CuGaAl intermetallic (space group No. 216); r²SCAN; frequency of the lowest Γ-point optical mode (negative values denote imaginary frequencies) 191.0 cm⁻¹; λep 0.328; mean free path le of conduction electrons at 300 K 20.21 nm